First-principles data

Crystal & Symmetry & Theory & Result \\
\hline
LaCdPSe & P3m1 & r2SCAN+rVV10 & ρ 5.43 g/cc; formation energy with respect to competing phases 57 meV/atom; crystal binding energy relative to isolated atoms 4.26 eV atom⁻¹ \\
Tm3Ru & Pnma & DFT-r2SCAN & ρ 10.16 g/cc; formation energy with respect to competing phases -17 meV/atom; density of states at the Fermi level 0.54 per eV per atom \\
Ta8SbSe & P4 & DFT-r2SCAN & ρ 14.59 g/cc; formation energy with respect to competing phases 92 meV/atom; crystal binding energy relative to isolated atoms 7.03 eV atom⁻¹; density of states at the Fermi level 0.71 per eV per atom \\
Zr4Ta4N11 & C2/m & DFT-r2SCAN & ρ 8.62 g/cc; formation energy with respect to competing phases 34 meV/atom; crystal binding energy relative to isolated atoms 7.14 eV atom⁻¹; density of states at the Fermi level 0.17 per eV per atom \\
Rb2Ni9In7 & P-3m1 & r2SCAN+rVV10 & ρ 7.17 g/cc; formation energy with respect to competing phases 46 meV/atom; crystal binding energy relative to isolated atoms 3.70 eV atom⁻¹; density of states at the Fermi level 0.53 per eV per atom \\
Ca14SnGe17O48 & P1 & DFT-r2SCAN & ρ 4.55 g/cc; crystal binding energy relative to isolated atoms 5.33 eV atom⁻¹ \\
Lu4Mn4B13C3 & Pm & DFT-r2SCAN & ρ 8.36 g/cc; formation energy with respect to competing phases 60 meV/atom; crystal binding energy relative to isolated atoms 6.12 eV atom⁻¹; density of states at the Fermi level 0.21 per eV per atom \\
MnGe2O6 & P42/mnm & DFT-r2SCAN & ρ 5.88 g/cc; formation energy with respect to competing phases 6 meV/atom; crystal binding energy relative to isolated atoms 4.99 eV atom⁻¹ \\
Ag2ZnSiO4 & Pc & DFT-r2SCAN & ρ 5.97 g/cc; formation energy with respect to competing phases 15 meV/atom; crystal binding energy relative to isolated atoms 4.51 eV atom⁻¹ \\
KCuS & Cmcm & r2SCAN+rVV10 & ρ 3.09 g/cc; formation energy with respect to competing phases 36 meV/atom; crystal binding energy relative to isolated atoms 3.53 eV atom⁻¹ \\
NaTaW2N4 & P63/mmc & r2SCAN+rVV10 & ρ 12.38 g/cc; crystal binding energy relative to isolated atoms 6.58 eV atom⁻¹; density of states at the Fermi level 0.073 per eV per atom \\
BaV2WO6 & P-62m & DFT-r2SCAN & ρ 6.52 g/cc; crystal binding energy relative to isolated atoms 6.28 eV atom⁻¹ \\